First-principles data

Task: estimate the ωB97X-D3(BJ) result for the gas-phase ligand exchange RuOF4 + SiH2Cl2 → RuH(O)F3 + SiHCl2F.
Answer: Si-F distance (new bond in the second product) 1.59 Å, Si-F Mayer bond order (new bond in the second product) 1.15 and Hirshfeld charge on the Si in the second product 0.43 e

Task: estimate the ωB97X-D3(BJ) result for the product complex of the vapor-phase ligand redistribution TaH3F2 + SiH4 → TaH4F + SiH3F (singlet spin state).
Answer: Si-F distance (bond that the reaction forms) 1.62 Å and Si-F Mayer bond order (bond that the reaction forms) 1.08